First-principles data

[r2SCAN meta-GGA] MIM structure with a monoclinic HfO2(010) dielectric and TiN(001) electrodes, O atom (bonded to 3 Hf at 2.01 to 2.25 Å; 2.8 Å from the defect's centre; 3.0 Å into the monoclinic HfO2(010) from the electrode's outer plane) at a Ti vacancy (in the electrode's outer plane) in a stack (remark: one small model of the interface; the stack has a lower, rebuilt form): Bader atomic charge Q_B(O) in the electronic ground state = -1.29 e, electron gain Δn at the core-hole site (bands within ~1 eV of E_F) = 0.00
[r2SCAN meta-GGA] HZO (Pc, no. 7), germanium on the hafnium site, polar orthorhombic phase, Hf and Zr in alternate (001) planes, charge 0, atom: O with 1 Hf at 2.01 Å and 2 Zr at 2.01 to 2.13 Å, 2.8 Å from the defect: ground-state partial charge on oxygen from Bader analysis = -1.27 e, Bader charge difference Δq of O (defective minus pristine crystal) = 0.08 e
[r2SCAN meta-GGA] sapphire (aluminum oxide), germanium on the aluminum site neighboring the oxygen self-interstitial, charge -3, atom: O with 4 Al at 1.88 to 1.92 Å and 4 O at 2.12 to 2.44 Å, part of the defect: ground-state partial charge on oxygen from Bader analysis = -1.66 e, Bader charge difference Δq of O (defective minus pristine crystal) = 0.02 e
[r2SCAN meta-GGA] m-hafnia, iridium on the hafnium site, charge -1, atom: O with 1 Ir at 2.02 Å and 2 Hf at 2.03 to 2.07 Å, 2.0 Å from the defect: ground-state partial charge on oxygen from Bader analysis = -1.16 e, Bader charge difference Δq of O (defective minus pristine crystal) = 0.13 e
[r2SCAN on r2SCAN+rVV10 geometries] hydroxylated α-cristobalite SiO2(101) (single silanols, 4.9 OH/nm²), surface O atom (bonded to Si, and to Si of the adsorbate; 0.1 Å above the adsorbate-free surface's top heavy atom) beside the adsorbed product of the step O-SiH2(NEt2)* + NH3 → O-SiH2(NH2)* + HNEt2 (earlier: SiH2(NEt2)2 binds at O-H and loses NEt2 as HNEt2), areal coverage of 0.61 per square nanometer (remark: the product may have lower forms): Bader effective charge of oxygen in the ground state = -1.63 e, q_Bader(O) with the core hole (hole charge included) = -0.91 e
[r2SCAN meta-GGA] zincite (zinc(II) oxide), fluorine on the oxygen site neighboring nitrogen on the oxygen site, in the q = 0 charge state: net Bader charge of one oxygen atom located 3.9 Å from the centre of the defect = -1.27 e, net Bader charge of one oxygen atom located 4.3 Å from the centre of the defect = -1.27 e, net Bader charge of one zinc atom located 4.5 Å from the centre of the defect = 1.28 e, average Bader charge of 2 O atoms 4.6 Å from the defect center = -1.27 e
[r2SCAN meta-GGA] additional O atom in a-Ta75Si25, in one cell, at the most stable site, with nearby atoms Ta 2.13, Ta 2.17, Ta 2.19, Ta 2.21, Ta 2.22, Ta 2.47 Å away (remark: a learned potential made the glass): O Bader charge = -1.40 e, O partial volume (approx.) = 3.0 Å3, largest displacement of any host atom (here Ta) = 0.22 Å
[r2SCAN meta-GGA] c-indium(III) oxide, carbon on the oxygen site, charge +4, atom: O with 1 C at 1.29 Å and 2 In at 2.23 to 2.34 Å, 1.3 Å from the defect (remark: metastable, as the same atoms form a lower defect): ground-state partial charge on oxygen from Bader analysis = -1.27 e, Bader charge difference Δq of O (defective minus pristine crystal) = 0.02 e
[r2SCAN on r2SCAN+rVV10 geometries] (0001) face of ruthenium with 25% of its hcp hollows filled by oxygen in a 2×2 superstructure, surface O atom (bonded to 2 Ru, and to Ge of the adsorbate; 0.5 Å above the adsorbate-free surface's top heavy atom) beside reacted GeCl4 (split into Cl2Ge (on O and Ru) and 2 × Cl (on Ru)), areal coverage of 0.99 per square nanometer (remark: other products may be lower): Bader effective charge of oxygen in the ground state = -1.06 e, q_Bader(O) with the core hole (hole charge included) = -0.75 e
[r2SCAN on r2SCAN+rVV10 geometries] Si(100)-(2×1) with two Cl atoms per dimer, one at each end, O atom (in C4H10AlO; bonded to C and Al) of reacted AlMe2(OiPr) (split into C4H10AlClO (with Cl from the slab, with no bond to the surface) and CH3 (on Si)), areal coverage of 0.85 per square nanometer (remark: other products may be lower): Bader effective charge of oxygen in the ground state = -1.41 e, q_Bader(O) with the core hole (hole charge included) = -0.78 e, adsorbate's uptake of Bader electrons in response to core ionisation (overstates the charge transfer) = 0.15
[r2SCAN on r2SCAN+rVV10 geometries] bare MgO(100), surface O atom (bonded to 4 Mg, and to Al of the adsorbate; 0.4 Å above the adsorbate-free surface's top heavy atom) beside intact adsorbed AlCl3, coverage 0.71 per nm²: Bader effective charge of oxygen in the ground state = -1.70 e, q_Bader(O) with the core hole (hole charge included) = -0.98 e
[r2SCAN meta-GGA] CoSi (P213), O trapped at a vacancy of Si, O next to 1 Si and 3 Co: Bader charge on O = -1.30 e, Bader atomic volume of oxygen = 9.3 Å3
[r2SCAN meta-GGA] tungsten (Pm-3n, no. 223), oxygen interstitial, lowest-energy site, O coordinated by 5 W: Bader charge on O = -1.29 e, Bader atomic volume of oxygen = 7.5 Å3
[r2SCAN on r2SCAN+rVV10 geometries] bare non-crystalline InGaZnO4, surface O atom (bonded to Ga, Zn and In, and to Si of the adsorbate; 1.8 Å below the adsorbate-free surface's top heavy atom) beside intact adsorbed SiF4, areal coverage of 0.86 per square nanometer (remark: one small patch, and a learned potential made the glass): Bader effective charge of oxygen in the ground state = -1.39 e, q_Bader(O) with the core hole (hole charge included) = -0.86 e
[r2SCAN on r2SCAN+rVV10 geometries] hydroxylated β-Ga2O3(010) surface with 5.8 terminal and 5.8 bridging OH groups per nm², surface O atom (bonded to 2 Ga, and to Mo of the adsorbate; 1.9 Å below the adsorbate-free surface's top heavy atom) beside the adsorbed product of the step O-H* + MoO2Cl2 → O-MoO2Cl* + HCl, areal coverage of 0.73 per square nanometer (remark: the product may have lower forms): Bader effective charge of oxygen in the ground state = -1.20 e, q_Bader(O) with the core hole (hole charge included) = -0.76 e
[r2SCAN meta-GGA] beta-silicon nitride, oxygen interstitial, charge 0, atom: O with 1 N at 1.52 Å and 1 Si at 1.80 Å, part of the defect: ground-state partial charge on oxygen from Bader analysis = -0.88 e